{"compound": "Pb2UO2(PO4)2", "space_group": "P-1", "system": "neutral vacancy on the oxygen sublattice, site 2i at 0.36 0.36 0.89, O-rich", "method": "r²SCAN", "energy of formation [eV]": 3.77}
{"compound": "ZnBe3Te4", "space_group": "P-43m", "system": "vacancy on the tellurium sublattice", "method": "r2SCAN with HSE06 band edges", "remark": "further charges may be stable", "number of unpaired electrons in the +2 charge state": 0.00, "number of unpaired electrons in the 0 charge state": 0.00, "number of unpaired electrons in the -1 charge state": 1, "number of unpaired electrons in the -2 charge state": 0.00}
{"compound": "Sr2CaP2", "space_group": "Ibam", "system": "substitutional lanthanum impurity at the strontium site", "method": "r2SCAN+rVV10 with HSE06 band edges", "remark": "further charges may be stable", "number of unpaired electrons in the +1 charge state": 0.00, "number of unpaired electrons in the 0 charge state": 1}
{"compound": "Hf2Ta2C3", "space_group": "C2/m", "system": "(201) facet, Hf-terminated, with C beneath", "method": "r²SCAN", "mean tensile surface stress (τ_11 + τ_22)/2 [N/m]": 3.4}